β-SiC, Al_i migration, path: the lowest for long-range travel, charge +3; DFT (PBEsol) (remark: not checked against measurements); lowest principal value of the migration dipole tensor, P_saddle − ⟨P_ground⟩ with the ground state averaged over its orientations (positive when it dilates the lattice) -6.8 eV; intermediate principal value of the saddle-point elastic dipole tensor relative to the orientation-averaged ground state (positive = expansive) 6.7 eV; ΔP_max, largest principal elastic dipole of the transition state after subtracting the orientation-averaged ground-state dipole (positive for dilatation of the crystal) 6.7 eV
HfO2 (Pca21), Ru migration by the interstitial mechanism, path: the lowest for long-range travel along one line, charge +2; DFT (PBEsol) (remark: a rival form or path lies close; not checked against measurements); lowest principal value of the migration dipole tensor, P_saddle − ⟨P_ground⟩ with the ground state averaged over its orientations (positive when it dilates the lattice) -21.0 eV; intermediate principal value of the saddle-point elastic dipole tensor relative to the orientation-averaged ground state (positive = expansive) -2.0 eV; ΔP_max, largest principal elastic dipole of the transition state after subtracting the orientation-averaged ground-state dipole (positive for dilatation of the crystal) 16.8 eV
alpha-Al2O3 (R-3c), Pd migration by the interstitial mechanism, path: the lowest for long-range travel within one plane, charge 0; r2SCAN meta-GGA (remark: not checked against measurements); lowest principal value of the migration dipole tensor, P_saddle − ⟨P_ground⟩ with the ground state averaged over its orientations (positive when it dilates the lattice) -1.1 eV; intermediate principal value of the saddle-point elastic dipole tensor relative to the orientation-averaged ground state (positive = expansive) 6.3 eV; ΔP_max, largest principal elastic dipole of the transition state after subtracting the orientation-averaged ground-state dipole (positive for dilatation of the crystal) 15.7 eV
AlN, Pd_i migration, path: the lowest for long-range travel within one plane, charge 0; DFT (PBEsol) (remark: not checked against measurements); lowest principal value of the migration dipole tensor, P_saddle − ⟨P_ground⟩ with the ground state averaged over its orientations (positive when it dilates the lattice) 0.3 eV; intermediate principal value of the saddle-point elastic dipole tensor relative to the orientation-averaged ground state (positive = expansive) 3.4 eV; ΔP_max, largest principal elastic dipole of the transition state after subtracting the orientation-averaged ground-state dipole (positive for dilatation of the crystal) 7.6 eV